First-principles data

With Boltzmann equation in PET-MAD, on a structure that the potential relaxed and DFT didn't, we obtain for In5Sb3SnTe (P1) (temperature: 300, grain: 20) (remark: without scattering by electrons) a mean lattice thermal conductivity at 300 K by the Boltzmann equation in a learned potential of 6.56 W/(m K), a lattice thermal conductivity in its best direction at 300 K by the Boltzmann equation in a learned potential of 6.80 W/(m K), a lattice thermal conductivity in its worst direction at 300 K by the Boltzmann equation in a learned potential of 6.42 W/(m K), a ratio of the best direction's lattice thermal conductivity to the worst's at 300 K by the Boltzmann equation in a learned potential of 1.06, a mean lattice thermal conductivity with one isotope of each element at 300 K by the Boltzmann equation in a learned potential of 6.59 W/(m K) and a lattice thermal conductivity along a at 300 K by the Boltzmann equation in a learned potential of 6.53 W/(m K). With r²SCAN+rVV10, we obtain for Cl4FPa (I4/m) a net moment of 0.0 μB per atom.